r²SCAN+rVV10 predicts that the (0001) Mo7N13 surface [P-3m1] has a surface formation energy of 1.5 J m⁻².
DFT-r2SCAN predicts that the (112) surface of ZrAl3-type Pd3Tl [I4/mmm] has a surface formation energy of 1.3 J m⁻².
DFT-r2SCAN predicts that the (210) Ga4SnO7 surface [Pmn2_1] has a surface formation energy of 0.8 J m⁻².
DFT-r2SCAN gives the (211) surface of PdIn [Pm-3m] a surface formation energy of 1.0 J m⁻².
DFT-r2SCAN gives the (110) Ru3Si surface [P4/mmm] a surface formation energy of 2.5 J m⁻².
r²SCAN+rVV10 gives the (01-15) surface of Ca3V2O8 [R-3m] a surface formation energy of 0.9 J m⁻².
DFT-r2SCAN predicts that the (101) Cu2Ga2SeS3 surface [C2] has a surface formation energy of 0.6 J m⁻².
DFT-r2SCAN predicts that the (510) Pb7Hf3O20 surface [P2/c] has a surface formation energy of 1.1 J m⁻².
DFT-r2SCAN gives the (101) LuTi8O6 surface [P2/m] a surface formation energy of 1.6 J m⁻².
r²SCAN+U+rVV10 gives the (010) Li2V4O11 surface [C2/m] a surface formation energy of 0.5 J m⁻².
DFT-r2SCAN predicts that the (102) Ba2P7Br surface [P2_1/m] has a surface formation energy of 0.3 J m⁻².
DFT-r2SCAN predicts that the (314) LiTa3Os4 surface [I4/mmm] has a surface formation energy of 3.3 J m⁻².
DFT-r2SCAN gives the (103) MgIr2Al surface [P4/mmm] a surface formation energy of 2.4 J m⁻².
DFT-r2SCAN gives the (211) Si27As4 surface [I-43m] (remark: may be polar) a surface formation energy of 1.5 J m⁻².
DFT-r2SCAN gives the (311) surface of Hf3ReOs2N [Fd-3m] a surface formation energy of 2.9 J m⁻².
DFT-r2SCAN predicts that the (210) surface of WSi [P213] has a surface formation energy of 2.6 J m⁻².